DFT results

Q: What does GGA-PBEsol give for strontium lanthanum platinum phosphide (SrLaPt2P2) (P-3m1, #164) (under biaxial strain of -1% in the (0001) plane)?
A: The DOS near EF (about ±0.2 eV) is 0.252 states/eV per atom, the total energy per atom referenced to zero strain is 3.897 meV per atom and the average in-plane stress (tensile positive) is -2.808 GPa.

Task: estimate the PET-OMAD-S (machine-learned potential) result for magnesium lead tin selenide (Mg2Pb2SnSe5) (I4/mmm, #139).
Answer: Voigt–Reuss–Hill shear modulus 18.82 GPa, Hill Young's modulus EH 50.07 GPa, second-order elastic constant C11 80.44 GPa, second-order elastic constant C12 50.33 GPa, second-order elastic constant C13 17.14 GPa and second-order elastic constant C33 112.0 GPa

Task: estimate the r2SCAN+rVV10 result for Sn2MnSe3S3 (Cm, #8) (under biaxial strain of +1% in the (001) plane).
Answer: largest atomic spin magnetic moment 3.378 μB

Q: What does r2SCAN meta-GGA give for HgSnSe (P4/nmm)?
A: The computed Eg is 0.0 eV.

Task: estimate the GGA-PBEsol result for NaInMoF6 (P312) (remark: without LO-TO splitting).
Answer: highest phonon wavenumber at q = 0 (without LO–TO splitting) 554 1/cm

Q: What does GW (G0W0 from PBEsol) give for Mg2Pb5S5Se2 (Cm, #8) (under uniaxial strain of -3% in the [010] direction, other dimensions fixed)?
A: The computed Eg is 0.6 eV.

Task: estimate the GGA-PBEsol result for ErNiGa5 (P4/mmm).
Answer: E_f -0.5 eV atom⁻¹

Task: estimate the SevenNet-l3i5 (machine-learned potential) result for Pb4MgSeTe4 (I4/mmm, #139).
Answer: incompressibility 34 GPa